Computed values

Formula; Space group; Method; Remark; Formation energy [eV per atom]
Cs3RbK2Bi2; P3m1; PBEsol+D3(BJ); doubtful: it includes the strain energy of another functional's geometry; -0.40
MnRh2Al4; R-3m; mBEEF; doubtful: it includes the strain energy of another functional's geometry; -0.87
La2Rh4IrAs3; P-4m2; PBEsol; -; -0.78
Cu9Cd2Ge; P4/mmm; r2SCAN+SOC; -; 0.05
BaZnBiH; P3m1; PBEsol; -; -0.61
ScCd2TaO6; P4/mmm; LDA; doubtful: it includes the strain energy of another functional's geometry; -2.47
SrReF6; R-3; vdW-DF; doubtful: it includes the strain energy of another functional's geometry; -3.04
AgSbTe; Pnma; SevenNet-l3i5 (machine-learned potential); -; -0.06
Li8SnPbO8; Amm2; MACE-MPA-0 (machine-learned potential); -; -1.85
Pd5CuP; P4/mmm; rSCAN; doubtful: it includes the strain energy of another functional's geometry; -0.33
HfZrMoO6; Cm; PBEsol; -; -2.95
MnRhNiGa; Pmmm; SevenNet-0 (machine-learned potential); -; -0.36
LaZnSb; P6_3/mmc; r2SCAN+SOC; doubtful: it includes the strain energy of another functional's geometry; -0.84
Zr3Pt2Si4; C2/m; r2SCAN-L; -; -0.86
Cs2RbRhO6; Fm-3m; MS2; doubtful: it includes the strain energy of another functional's geometry; -0.63
LiIrSn2; Cmcm; PET-OMat-S (machine-learned potential); doubtful: it relaxed to a cell whose proportions differ from the given one's by over 8%; -0.33